First-principles data

Calculations on the reaction AlCl3* → AlCl2* + Cl* on Al-terminated RuAl(100) precovered with 1.9 dmbd per nm² (1.61 nm² cell, dmbd: 2,3-dimethylbutadiene) with r2SCAN+rVV10//rev-vdW-DF2 (remark: the same calculation in rev-vdW-DF2 missed its lab check on clean surfaces' barriers; the saddle has no imaginary mode on a rigid slab; the layer rearranges into a higher form than its reference, and a lower one may exist) yield an Ea from the adsorbed reactant of 1.16 eV and a saddle-point energy with respect to the gaseous reactant of -1.47 eV. Calculations on the reaction dmap* → CH3CHCH2N(CH3)CH3* + O* on Ni/Si-terminated NiSi(010) (axes b < a < c) (dmap: 1-dimethylamino-2-propoxide) with r2SCAN+rVV10//rev-vdW-DF2 (remark: the same calculation in rev-vdW-DF2 missed its lab check) yield an Ea from the adsorbed reactant of 1.46 eV. Calculations on the reaction Ni(iPr-amd)2* → Ni(iPr-amd)* + iPr-amd* on Al/Ni-terminated NiAl(110) precovered with 8.5 H per nm² (1.64 nm² cell, iPr-amd: N,N'-diisopropylacetamidinate) with optB88-vdW//rev-vdW-DF2 (remark: the same calculation in rev-vdW-DF2 missed its lab check on clean surfaces' barriers; the barrier may be far too high, as the path may not begin at the reactant's lowest pose; the surface itself rearranges; DFT didn't follow the whole path) yield an Ea from the adsorbed reactant of 0.52 eV. With RPBE//rev-vdW-DF2, we obtain for the reaction AlClI* → AlCl* + I* on Al-terminated D023-ZrAl3(110) an Ea from the adsorbed reactant of 0.10 eV. With RPBE//rev-vdW-DF2, we obtain for the reaction MoOCl4* → MoOCl3* + Cl* on Si-terminated Mo3Si(110) precovered with 14.8 H per nm² (1.35 nm² cell) (remark: the layer rearranges into a higher form than its reference, and a lower one may exist; it may split as it lands; the saddle has no imaginary mode on a rigid slab) an Ea from the adsorbed reactant of 0.13 eV. Calculations on the reaction TiCpCl* → TiCl* + (Cp)* on Si/Ti-terminated Ti5Si3(0001) with rev-vdW-DF2 (remark: this method missed its lab check; the program warned about an electronic state; the saddle has no imaginary mode on a rigid slab) yield an Ea from the adsorbed reactant of 0.69 eV. Calculations on the reaction cyclo[CH(SiI3)CHCHCHCH]* → (Cp)* + SiI3* on Mo/Si-terminated tetragonal MoSi2(110) with RPBE//rev-vdW-DF2 (remark: the path may rise further; only an estimate, as no saddle converged) yield an Ea from the adsorbed reactant of 0.71 eV and a saddle-point energy with respect to the gaseous reactant of -0.47 eV. Calculations on SiH₃N(CH₃)₂* dissociation into SiH₂N(CH₃)₂* and H* on the Si-terminated (112) surface of tetragonal WSi₂ with 12.9 preadsorbed O atoms per nm² (1.24 nm² of surface per periodic cell) with optB88-vdW//rev-vdW-DF2 (remark: the same calculation in rev-vdW-DF2 missed its lab check on clean surfaces' barriers; the surface itself rearranges; may include a further rebuilding of the surface) yield an Ea from the adsorbed reactant of 1.35 eV and a change in transition-state energy from the clean surface, with both energies relative to the gas of 0.64 eV. Calculations on the reaction Al(acac)(CH₃)* → Al(acac)* + CH₃* on Ru(101̄1) (acac: acetylacetonate) with optB88-vdW//rev-vdW-DF2 (remark: the same calculation in rev-vdW-DF2 missed its lab check) yield an Ea from the adsorbed reactant of 0.87 eV. Calculations on OC(O)CFO(ads) → CFC(O)O(ads) + O(ads) on the Ir(100) surface with rev-vdW-DF2 (remark: this method missed its lab check) yield an Ea from the adsorbed reactant of 0.82 eV. Calculations on dissociation of adsorbed HCl into Cl* and H* on Mo(110) at a Cl precoverage of 8.0 nm⁻² (1.12 nm² of surface per periodic cell) with RPBE//rev-vdW-DF2 (remark: an adsorbed state may be short-lived; the layer rearranges into a higher form than its reference, and a lower one may exist; the saddle is mainly another motion than the bond's breaking) yield an Ea from the adsorbed reactant of 0.81 eV. Calculations on Ta(CH₃OH)(CH₃O)₃(NH₂)* dissociation into Ta(CH₃O)₃(NH₂)* + CH₃OH* on the nitrogen-terminated (101̄1) surface of ε-TaN with r2SCAN+rVV10//rev-vdW-DF2 (remark: the same calculation in rev-vdW-DF2 missed its lab check) yield an Ea from the adsorbed reactant of 0.45 eV. With rev-vdW-DF2, we obtain for the reaction SiH3CH3* → CH3* + SiH3* on Ru/Si-terminated CsCl-type RuSi(110) precovered with 6.2 CO per nm² (0.97 nm² of surface per periodic cell) (remark: this method missed its lab check on clean surfaces' barriers; it may split as it lands; the surface itself rearranges) an Ea from the adsorbed reactant of 1.54 eV. Calculations on the reaction HfNF3* → HfNF2* + F* on Hf/N-terminated HfN(100) with optB88-vdW//rev-vdW-DF2 (remark: the same calculation in rev-vdW-DF2 missed its lab check) yield an Ea from the adsorbed reactant of 1.24 eV. With optB88-vdW//rev-vdW-DF2, we obtain for the elementary step cyclo[CCHCH(O)CHCH]* → cyclo[CCHCHCHCH]* + O* on the Pt(111) surface (remark: the same calculation in rev-vdW-DF2 missed its lab check) an Ea from the adsorbed reactant of 0.90 eV. With RPBE//rev-vdW-DF2, we obtain for the reaction cyclo[CH2CH2CH2CHCH2CH2CHCH]* → cod* + H* on Al/Cu-terminated η2-CuAl(001) (axes b < c < a) (cod: 1,5-cyclooctadiene) an Ea from the adsorbed reactant of 1.54 eV.